Calculated properties

compound & case & method & remark & binding energy (positive if bound) relative to interstitial F 4.7 Å into the amorphous SiO2 (Fermi level at the CBM of monoclinic HfO2) [eV] \\
\hline
V_O + F near the interface of m-HfO2(001) on amorphous SiO2 & within non-crystalline SiO2, 2.0 Å from interface no. 1 & HSE06 & one site in one model; a nearby site is lower; a lower state of another sort isn't counted; not checked against measurements & 2.00 \\